Simulation summary

LDA predicts that a MoSe2/WSe2/MoSe2 trilayer with AbA CaC AbA stacking (anion positions in capital letters, lowest plane first, strained to remove the lattice mismatch) (remark: not checked against measurements) has an energy of the valence band top measured from the vacuum level above of -5.217 eV and a CB edge position vs. top vacuum level of -4.218 eV.
r²SCAN with spin–orbit coupling predicts that Pt2ZrIn in Fm-3m (structure optimized with r2SCAN) (remark: the lattice has imaginary phonons at 295 K in one or more functionals) has a ρ₀λ product (constant mean free path approximation) of 10.3 ×10⁻¹⁶ Ω m².
r²SCAN+rVV10 gives monoclinic (P21/c) ZrO2 with Pb on 6.25% of the cation sites and compensating vacancies on 3.12% of the O sites (stress-free, one quasi-random Zr30Pb2O62 cell) (remark: not checked against measurements) a relative energy (polar Pca2_1 phase = 0) of 0.0 meV per formula unit.
LAK on r²SCAN geometries gives a Zn atom (bonded to 4 O; 3.50 Å from the defect) at an O vacancy holding one H (charge +1; as H on metal; the missing O was bonded to 1 Ga and 3 Zn; nearest metals Zn at 1.7 Å, Zn at 1.8 Å, Zn at 2.6 Å, Ga at 3.2 Å and Ga at 3.2 Å) in amorphous ternary oxide containing gallium and zinc in a mole ratio of 1 to 1 (remark: such values missed their lab check; a learned potential made the glass; includes a lasting rearrangement of the glass) a ⁶⁷Zn quadrupole coupling constant (C_Q) of 20.8 MHz.
r2SCAN predicts that H migration by the interstitial mechanism in wurtzite AlN in P63mc (path: the lowest for long-range travel within one plane, charge +1) (remark: a rival form or path lies close; not checked against measurements) has an E_m(ΔV/V_0 = -1.5%, hydrostatic strain) of 0.801 eV, an E_m(ΔV/V_0 = +1.5%, hydrostatic strain) of 0.949 eV, a hopping barrier for (001) biaxial strain of -2% of 0.634 eV, a hopping barrier for (001) biaxial strain of +2% of 1.084 eV, an E_m under [100] uniaxial stress at -1% strain (most favourable orientation) of 0.768 eV and an E_m under [100] uniaxial stress at +1% strain (most favourable orientation) of 0.883 eV.
HSE06-D3(BJ)//r²SCAN+rVV10 gives the reaction [C5HF6O2]* + HfCp(NMe2)3 → NMe2* + [C5HF6O2]Hf(C5H5)(NMe2)2 (HfCp(NMe2)3 = (cyclopentadienyl)tris(dimethylamido)hafnium) at a full inhibitor layer of hexafluoroacetylacetone (enol) (bound by Hhfac + NH2* → C5HO2F6* + NH3; 1.7 per nm²), less one molecule per cell, on amorphous Si3N4 with 4.3 NH2 and 4.3 NH per nm² (1.16 nm² cell) (remark: not checked against measurements; its edge-sharing tetrahedra may be unusually reactive; one patch of a glass that a learned potential made; other bonds change too; the slab has a lower form) a final-state energy with products adsorbed, relative to reactants at infinite separation of -1.62 eV and an energy of the separated products relative to the separated reactants of -0.68 eV.
r²SCAN on r²SCAN+rVV10 geometries predicts that a surface W atom (bonded to H and 10 W, and to 2 C of the adsorbate; 0.1 Å above the adsorbate-free surface's top heavy atom) beside reacted acetic acid (split into C2H4O (on W) and O (on W)) on bare W(110) (coverage 0.88 per nm²) (remark: other products may be lower) has a Bader charge on W in the ground state of 0.24 e and a net Bader charge of the core-ionized tungsten atom, core-hole charge included of -0.33 e.
r2SCAN predicts that the Σ29 (423)[11-2] symmetric tilt grain boundary in fcc Rh has a nearest-neighbor Rh-Rh distance (shortest) of 2.46 Å.
r2SCAN gives a F interstitial defect in rhombohedral BaTiO3 a r_min(F–Ti), charge state q = +1 of 2.08 Å and a r_min(F–O), charge state q = -1 of 2.11 Å.
rev-vdW-DF2 predicts that SiH2SiH2(ads) on PtSi(011) (b < a < c setting) with outermost Si layer has a shortest adsorbate-surface Si-Si bond length of 2.35 Å, a silicon–hydrogen bond length in the adsorbate of 1.50 Å and a silicon–silicon bond length in the adsorbate of 2.38 Å.
PBEsol predicts that [1-100] symmetric tilt grain boundary with (11-23) boundary plane in hcp Os (remark: the same calculation in r2SCAN missed its lab check) has a grain-boundary energy, γ_GB of 2.448 J m⁻².
ωB97M-V//PBE0-D3(BJ) predicts that the gas-phase reaction SiH3(SiMe3) → SiH3 + SiMe3 has a DH_298 (bond dissociation enthalpy) of 333.3 kJ mol⁻¹, a reaction Gibbs free energy at 298 K and 1 bar of 285 kJ mol⁻¹, a reaction Gibbs free energy at 500 K and 1 bar of 251 kJ mol⁻¹ and a reaction Gibbs free energy at 700 K and 1 bar of 219 kJ mol⁻¹.
r²SCAN with semicore states gives an O atom (bonded to 1 In and 3 Zn at 1.91 to 2.15 Å) in In-Ga-Zn oxide (amorphous, 1:1:4 metal atomic ratio) (defect-free, melt-quenched sample 1) (remark: such values missed their lab check; a learned potential made the glass) a ¹⁷O NMR quadrupolar coupling parameter C_Q of 2.78 MHz.
r2SCAN gives an O atom (bonded to 3 In and 1 Zn; 3.58 Å from the defect) at an O vacancy holding one H (charge -1; as H on metal; the missing O was bonded to 2 In and 2 Zn; nearest metals Ga at 1.6 Å, In at 1.6 Å, Zn at 2.1 Å, Ga at 3.2 Å and Zn at 3.4 Å) in In-Ga-Zn oxide (amorphous, 3:1:1 metal atomic ratio) (remark: not checked against measurements; a learned potential made the glass; it may ionize in a larger cell; metals trap two of the electrons, and in HSE06 such forms are almost never as stable as charge +1; without the cell's charged background, about 0.2 eV higher per unit of positive charge; with the core hole its sign may differ) an O 1s binding energy shift without final-state effects, relative to the O average in the defect-free film of -0.03 eV and a ΔE_B(O 1s, initial state) with respect to the same site in the defect-free cell of 0.07 eV.
HSE06 on r²SCAN geometries predicts that an O atom (bonded to 1 In, 1 Ga and 1 Zn at 1.85 to 2.07 Å) in low-density a-InGaZnO4 model with ρ = 4.75 g·cm⁻³ (defect-free, melt-quenched sample 7) (remark: such values missed their lab check; a learned potential made the glass) has a ¹⁷O NMR quadrupolar coupling parameter C_Q of -4.94 MHz.
r²SCAN+rVV10 gives a gain peak (mostly the symmetric Si-H stretch of SiH2 bonded to C and Si) in the infrared difference spectrum (after less before, reacting groups only, field normal to the surface, 20 cm-1 line width) of the step SiH3CH3(g) → SiH2CH3* + H* (at an adatom and the nearest rest atom (bare Si and bare Si)) on clean Si(111)-2×2 with adatoms (simulation cell of 1.5 nm²) (remark: the product may have lower forms) a harmonic frequency ω of 2173 cm^-1.
r2SCAN gives Bi-doped Ge (Fd-3m, 8.1×10²⁰ cm⁻³, 1.85 at.% substitutional Bi) (neutral dopants arranged periodically, fixed undoped r2SCAN cell, without spin-orbit interaction, E_c evaluated at L) (remark: not checked against measurements) an E_F relative to the CB edge (undoped host, rigid bands, equal number of added electrons) of 0.436 eV and a rigid-band density of states at the Fermi level of the undoped host at the same electron concentration of 5e+21 per eV per cm³.
harmonic transition-state theory on RPBE//rev-vdW-DF2 gives the reaction CHCHC* → CHC* + CH* on Ir(111) a log10 k_fwd (s⁻¹) at 200 °C of 0.5, a log10 k_fwd (s⁻¹) at 300 °C of 2.8, a log10 k_fwd (s⁻¹) at 400 °C of 4.4 and a log10 of the reverse reaction rate per site in s⁻¹ at unit coverages and 300 °C of 1.8.
r²SCAN+rVV10 gives a lone Cu adatom on Cu(100) precovered with 0.25 ML of Cl (remark: this method missed its lab check on metal adatoms; the added element's arrangement is assumed) an adsorption energy relative to the free atom (negative = bound) of -3.355 eV.
r²SCAN+rVV10 gives HfCp2Cl2 adsorbed on bare θ-TaN(0001), ending in Ta (coverage 1.12 per nm², intact) (remark: this method missed its lab check; partly dissociated, with a bond stretched by over 18%; the surface is metastable, as it has a lower form; at best metastable, as a reacted form is lower in r2SCAN+rVV10) a binding energy to the surface (negative if bound) of -3.36 eV.
PBEsol on rescaled r²SCAN geometries (VASP) predicts that Mn_Ga at the (110) APB in GaP in F-43m (after lateral translation from the ideal structure, q = -1, ΔE = E(defect at fault) − E(defect in bulk)) (remark: not checked against measurements; the reference site may not be converged) has a segregation energy at a site with 3 phosphorus and 1 gallium neighbours, 0.9 Å from the fault centre of 0.377 eV and an E_site at d = 2.9 Å from the fault center (next to 4 P) of -0.113 eV.
CCSD(T)//ωB97X-D3(BJ) gives the gas-phase ion-pair formation e⁻ + GaMe(tBu) → Ga(tBu)⁺ + CH3⁻ + e⁻ (remark: not checked against measurements) an E_th (thermochemical, 0 K) of 8.32 eV.
CCSD(T) with measured sublimation enthalpies gives the reaction Ru(EtCp)2(g) + 5/2 (CH3)3CNH2(g) → Ru(s) + 43/4 C2H4(g) + 5/2 HCN(g) a change in enthalpy on reaction, ΔH, at 298 K of 11.31 eV.
r²SCAN+rVV10 predicts that CoCp2 adsorbed on fluorinated monoclinic HfO2(-111), with 18.3 F per nm² (undissociated, 0.76 molecules/nm²) (remark: the surface is metastable, as it has a lower form; a bond of the surface opens) has an adsorbate charge state from Bader charge analysis (net charge, electron gain negative) of 0.97 e, a vacuum level shift upon adsorption of -2.84 eV and an adsorbate magnetic moment, Hirshfeld spin analysis, magnitude of 0.00 μB.